Simulation summary

We ran transition-state theory on optB88-vdW//r²SCAN+rVV10 on the reaction [C2H3O2]* + AlMe2(OiPr) → Me* + [C2H3O2]AlMe(OiPr) (AlMe2(OiPr) = isopropoxodimethylaluminium) at a full inhibitor layer of acetic acid (bound by AcOH + OH* → C2H3O2* + H2O; 3.4 per nm²) on amorphous SiO2 with 4.1×10¹⁴ OH/cm² (1.45 nm² slab cell, gas phase at 10 Pa) (remark: not checked against measurements; an unconfirmed saddle; one patch of a glass that a learned potential made; the slab has a lower form; with estimated vibrations) and found that its log10 of the net rate per site in s⁻¹, ignoring competing reactions (150 °C) is -7.0, its log10 of the net rate per site in s⁻¹, ignoring competing reactions (250 °C) is -5.4 and its log10 of the net rate per site in s⁻¹, ignoring competing reactions (350 °C) is -5.1.

We ran transition-state theory on optB88-vdW//r²SCAN+rVV10 on the reaction MoF6 → MoF6* (between the inhibitors) at a full inhibitor layer of butylphosphonic acid (bound by BuPO3H2 → PC4H10O3* + ½ H2; 5.6 per nm²), less one molecule per cell, on bare TiN(100) (1.78 nm² cell, gas at 10 Pa) (remark: not checked against measurements; from a constrained structure, not a true saddle; the adsorbed precursor is ionized, so this holds only at about one per cell; the top may be a constrained point on the way into the layer; with estimated vibrations) and found that its log10 of the net rate per site in s⁻¹, ignoring competing reactions (250 °C) is 4.2, its log10 of the net rate per site in s⁻¹, ignoring competing reactions (400 °C) is 4.1 and its log10 of the net rate per site in s⁻¹, ignoring competing reactions (550 °C) is 3.1.

When the reaction O-[C3H9Si]* + AlMe2(OiPr) → O-AlMe(OiPr)* + [C3H9Si]Me (AlMe2(OiPr) = isopropoxodimethylaluminium) at a full inhibitor layer of (dimethylamino)trimethylsilane (bound by SiMe3(NMe2) + H* → SiC3H9* + C2H7N; 2.7 per nm²), less one molecule per cell, on amorphous Al2O3 with 7.2 OH per nm² (1.11 nm² cell, gas at 10 Pa) is calculated with transition-state theory on ωB97M-V//r²SCAN+rVV10 (remark: not checked against measurements; a higher saddle may lie on the way; one patch of a glass that a learned potential made; the slab has a lower form; with estimated vibrations), the log10 of the net rate per site in s⁻¹, ignoring competing reactions (150 °C) is -10.9, the log10 of the net rate per site in s⁻¹, ignoring competing reactions (250 °C) is -6.4 and the log10 of the net rate per site in s⁻¹, ignoring competing reactions (350 °C) is -3.2.

We ran transition-state theory on optB88-vdW//r²SCAN+rVV10 on the reaction Mo(NtBu)2(NMe2)* + H2 → MoH(NtBu)(NHtBu)(NMe2)* on amorphous Si3N4 with 4.3 NH2 and 4.3 NH per nm², carrying the product of N-H* + Mo(NtBu)2(NMe2)2 → N-Mo(NtBu)2(NMe2)* + HNMe2 (2.33 nm² slab cell, gas phase at 10 Pa) (remark: not checked against measurements; its edge-sharing tetrahedra may be unusually reactive; one patch of a glass that a learned potential made; the product can fall back, so it assumes a further step that takes 1 s; the slab has a lower form; with estimated vibrations) and found that its log10 of the net rate per site in s⁻¹, ignoring competing reactions (150 °C) is -16.5, its log10 of the net rate per site in s⁻¹, ignoring competing reactions (250 °C) is -15.6, its log10 of the net rate per site in s⁻¹, ignoring competing reactions (350 °C) is -15.0 and its log10 of the net rate per site in s⁻¹, ignoring competing reactions (450 °C) is -14.5.

We ran transition-state theory on optB88-vdW//r²SCAN+rVV10 on the reaction Ru(dmbd)(CO)3 → Ru(dmbd)(CO)2* + CO* (Ru(dmbd)(CO)3 = tricarbonyl(2,3-dimethylbutadiene)ruthenium) at a full inhibitor layer of trimethoxy(propyl)silane (bound by Si(nPr)(OMe)3 → SiC6H15O3* + ½ H2; 1.9 per nm²) on pristine Ru(0001) (1.57 nm² slab cell, gas phase at 10 Pa) (remark: not checked against measurements; from a constrained structure, not a true saddle; the inhibitors move aside, over an unknown barrier; the top may be a constrained point on the way into the layer; with estimated vibrations) and found that its log10 of the net rate per site in s⁻¹, ignoring competing reactions (150 °C) is -33.4, its log10 of the net rate per site in s⁻¹, ignoring competing reactions (250 °C) is -27.5 and its log10 of the net rate per site in s⁻¹, ignoring competing reactions (350 °C) is -23.4.

When the reaction [C2H3O2]* + Hf(NMe2)4 → NMe2* + [C2H3O2]Hf(NMe2)3* (Hf(NMe2)4 = tetrakis(dimethylamido)hafnium) at a full inhibitor layer of acetic acid (bound by AcOH → C2H3O2* + ½ H2; 6.7 per nm²), less one molecule per cell, on bare Cu(111) (1.48 nm² cell, gas at 10 Pa) is calculated with transition-state theory on optB88-vdW//r²SCAN+rVV10 (remark: not checked against measurements; from a constrained structure, not a true saddle; the product can fall back, so it assumes a further step that takes 1 s; the top may be a constrained point on the way into the layer; with estimated vibrations), the log10 of the net rate per site in s⁻¹, ignoring competing reactions (150 °C) is -8.4, the log10 of the net rate per site in s⁻¹, ignoring competing reactions (250 °C) is -10.3 and the log10 of the net rate per site in s⁻¹, ignoring competing reactions (350 °C) is -11.6.

We ran transition-state theory on rev-vdW-DF2//r²SCAN+rVV10 on the reaction HfCp(NMe2)3 → C11H22HfN3* + H* (by C-H scission; HfCp(NMe2)3 = (cyclopentadienyl)tris(dimethylamido)hafnium) at a full inhibitor layer of butanal (bound by butanal → C4H7O* + ½ H2; 4.0 per nm²) on pristine W(110) (1.48 nm² slab cell, gas phase at 10 Pa) (remark: not checked against measurements; a product has no bond to the surface, and might desorb; assumes that the H is carried off; with estimated vibrations) and found that its log10 of the net rate per site in s⁻¹, ignoring competing reactions (150 °C) is -24.2, its log10 of the net rate per site in s⁻¹, ignoring competing reactions (250 °C) is -20.9 and its log10 of the net rate per site in s⁻¹, ignoring competing reactions (350 °C) is -18.7.

When the reaction [C6H5N]H* + Mo(NtBu)2(NMe2)2 → [C6H5N]Mo(NtBu)2(NMe2)* + HNMe2 (Mo(NtBu)2(NMe2)2 = bis(tert-butylimido)bis(dimethylamido)molybdenum) at a full inhibitor layer of aniline (bound by aniline → C6H6N* + ½ H2; 2.6 per nm²) on pristine Mo(110) (1.54 nm² slab cell, gas phase at 10 Pa) is calculated with transition-state theory on r²SCAN+rVV10 (remark: not checked against measurements; from a constrained structure, not a true saddle; with estimated vibrations), the log10 of the net rate per site in s⁻¹, ignoring competing reactions (150 °C) is -13.3, the log10 of the net rate per site in s⁻¹, ignoring competing reactions (250 °C) is -12.0 and the log10 of the net rate per site in s⁻¹, ignoring competing reactions (350 °C) is -11.0.

We ran transition-state theory on rev-vdW-DF2//r²SCAN+rVV10 on the reaction O-H* + Hf(NMe2)4 → O-Hf(NMe2)3* + HNMe2 (Hf(NMe2)4 = tetrakis(dimethylamido)hafnium) at a full inhibitor layer of ethanol (bound by EtOH + OH* → C2H5O* + H2O; 5.9 per nm²) on amorphous HfO2 with 6.7×10¹⁴ OH/cm² (1.19 nm² slab cell, gas phase at 10 Pa) (remark: not checked against measurements; a lower path may exist; from a constrained structure, not a true saddle; one patch of a glass that a learned potential made; the final products' energy is unknown; with estimated vibrations) and found that its log10 of the net rate per site in s⁻¹, ignoring competing reactions (150 °C) is -50.9, its log10 of the net rate per site in s⁻¹, ignoring competing reactions (250 °C) is -42.2 and its log10 of the net rate per site in s⁻¹, ignoring competing reactions (350 °C) is -36.3.

When the reaction [C2H3O2]H* + HfCl4 → [C2H3O2]HfCl3* + HCl at a full inhibitor layer of acetic acid (bound by AcOH + OH* → C2H3O2* + H2O; 3.9 per nm²) on amorphous Ta2O5 with 4.7×10¹⁴ OH/cm² (1.27 nm² slab cell, gas phase at 10 Pa) is calculated with transition-state theory on optB88-vdW//r²SCAN+rVV10 (remark: not checked against measurements; an unconfirmed saddle; one patch of a glass that a learned potential made; the slab has a lower form; with estimated vibrations), the log10 of the net rate per site in s⁻¹, ignoring competing reactions (150 °C) is -2.6, the log10 of the net rate per site in s⁻¹, ignoring competing reactions (250 °C) is 0.4 and the log10 of the net rate per site in s⁻¹, ignoring competing reactions (350 °C) is 2.4.

When the reaction O-H* + Ti(NMe2)4 → O-Ti(NMe2)3* + HNMe2 (Ti(NMe2)4 = tetrakis(dimethylamido)titanium) at a full inhibitor layer of aniline (bound by aniline + OH* → C6H6N* + H2O; 2.7 per nm²) on amorphous TiO2 with 4.1 OH per nm² (1.46 nm² cell, gas at 10 Pa) is calculated with transition-state theory on HSE06-D3(BJ)//r²SCAN+rVV10 (remark: not checked against measurements; a surface atom is drawn up, over an unknown barrier; one patch of a glass that a learned potential made; the top may be a constrained point on the way into the layer; with estimated vibrations), the log10 of the net rate per site in s⁻¹, ignoring competing reactions (150 °C) is 0.1, the log10 of the net rate per site in s⁻¹, ignoring competing reactions (250 °C) is -1.1 and the log10 of the net rate per site in s⁻¹, ignoring competing reactions (350 °C) is -2.0.

We ran transition-state theory on r²SCAN+rVV10 on the reaction Zr(NMe2)4 → Zr(NMe2)3* + NMe2* (with further changes of bonds; Zr(NMe2)4 = tetrakis(dimethylamido)zirconium) on Cu2O(100) with 5.6 bridging OH per 100 Å² (model for the native oxide on copper) (1.43 nm² slab cell, gas phase at 10 Pa) (remark: this method missed its lab check on sticking probabilities; crowded by its periodic images; includes a rearrangement of the surface; other bonds change too; the product can fall back, so it assumes a further step that takes 1 s; the saddle may be that of another motion; with estimated vibrations) and found that its log10 of the net rate per site in s⁻¹, ignoring competing reactions (150 °C) is 4.0, its log10 of the net rate per site in s⁻¹, ignoring competing reactions (250 °C) is 0.9, its log10 of the net rate per site in s⁻¹, ignoring competing reactions (350 °C) is -2.3 and its log10 of the net rate per site in s⁻¹, ignoring competing reactions (450 °C) is -4.6.